Simulation summary

With PET-MAD corrected by r²SCAN, by heating in classical dynamics, we obtain for AcVO4 [I41/amd] (temperature: 1200) a temperature of its mean structure's first change of symmetry in dynamics under a potential corrected by DFT of 112 K.